Computed values

Within PBEsol, the band of the Hf-Cl stretch of Cl bonded to Hf (the higher in wavenumber of 2 such; one mode per cell) at the reacting site after the step O-HfCl3* + N2H4 → O-HfCl2(NHNH2)* + HCl (earlier: HfCl4 binds at O-H and loses Cl as HCl) on alpha-cristobalite SiO2 (101) surface carrying 4.9 × 10¹⁴ single silanols/cm² (lateral cell size 1.6 nm²) (remark: not checked against measurements; another conformer than in r2SCAN+rVV10; the product may have lower forms; less sure, as it couples to atoms that were held; rough, from few k-points) is found to have an infrared band strength per cell, summed over the two in-plane axes of 220 km/mol.